Calculated properties

SrHfPd2 (space group P4/mmm) / optB86b-vdW (remark: without LO-TO splitting) / highest Γ-point phonon frequency: 160 cm⁻¹
Ag4LiI5 (space group R-3m) / HISS+SOC / calculated E_g: 2.35 eV
TiGe2O6 (space group P-31m), on the lattice of ZrGe2O6 / DFT-PBEsol (remark: without LO-TO splitting) / highest Γ-point phonon frequency: 647 cm⁻¹
HfNbSnC (space group P-3m1) / DFT-HSE06 / formation energy per atom: -0.71 eV atom⁻¹
Zn3CdO2S2 (space group C2) / DFT-r2SCAN / calculated E_g: 1.38 eV
MgCd (space group P4/mmm) / AM05 / ρ × λ parallel to the c axis: 7.930 10⁻¹⁶ Ω m²
Ag2CdGeS4 (space group I-4), (001) biaxial strain, ε = +2.25% / DFT (LDA) / cell volume per atom: 21.9 Å³ per atom
Sc2Ru3Ga (space group Cmmm) / PET-MAD-S 1.6 (machine-learned potential) / bulk modulus K: 161 GPa
Ag2CaSiSSe3 (space group Cm) / DFT-HSE06 (remark: doubtful: it includes the strain energy of another functional's geometry) / formation energy per atom: -0.83 eV atom⁻¹
MgCuAs (space group P63/mmc) / DFT-PBEsol / lowest q = 0 optical phonon frequency ν_opt (minus sign if imaginary): -87.10 cm⁻¹
MgLaAuGe2 (space group I-4m2) / DFT-PBEsol (remark: without LO-TO splitting) / highest Γ-point phonon frequency: 275 cm⁻¹
Ge4S2SeTe (space group Cm) / DFT-PBEsol (remark: without LO-TO splitting) / highest Γ-point phonon frequency: 235 cm⁻¹
Li3AgSr4As4 (space group I-42m) / SOGGA / bulk modulus K: 48 GPa
V5Au (space group Cmmm) / DFT-r2SCAN / a-axis lattice constant: 4.411 Å / lattice parameter b: 12.26 Å / lattice constant c: 3.067 Å / density: 9.041 g cm⁻³ / mean nearest-neighbor separation: 2.497 Å
CaNi4S2O6 (space group P-3m1) / DFT-PBEsol / calculated E_g: 0.00 eV
NbVRuC (space group P-6m2) / DFT-PBEsol / lowest q = 0 optical phonon frequency ν_opt (minus sign if imaginary): 51.64 cm⁻¹ / ρ_ph(300 K) in the ab plane: 37.08 μΩ cm / phonon-induced electrical resistivity in the c direction at 300 K: 89.25 μΩ cm / e-ph coupling constant: 0.849 / average distance an electron travels between collisions at 300 K: 2.314 nm
Ti4GaGe (space group P4/mmm), on the lattice of V4GaGe / DFT-r2SCAN / ρ × λ parallel to the c axis: 15.49 10⁻¹⁶ Ω m²
Zr6CN5 (space group P4/mmm) / DFT-r2SCAN / cell volume per atom: 12.2 Å³ per atom
BaPd2Al (space group P63/mmc) / AM05 / formation energy per atom: -0.65 eV atom⁻¹
Na2CdSiS3Te (space group Cm) / DFT-PBEsol / formation energy per atom: -0.77 eV atom⁻¹
SnSi3 (space group Pmmn), (010) biaxial strain, ε = -0.75% / TASK / calculated direct gap E_g,dir: 0.911 eV
BaAu2InS4 (space group I222) / PET-OMat-S (machine-learned potential) / formation energy per atom: -0.74 eV atom⁻¹
3R-MoSe2, -2.4% uniaxial deformation along [0001], cell otherwise fixed / optB88-vdW / calculated direct gap E_g,dir: 1.447 eV; vs expt.: unstrained MoSe2 (P63/mmc): smallest direct gap = 1.57 eV (300 K, A exciton transition energy, exciton binding not added)
YGaAl2 (space group P4/mmm) / MACE-MPA-0 (machine-learned potential) / C44: 60.91 GPa / ν_H: 0.190 / polycrystalline longitudinal elastic wave velocity v_l: 5.518 km/s / polycrystalline transverse sound velocity: 3.415 km/s / Debye temperature from elastic wave velocities: 417.6 K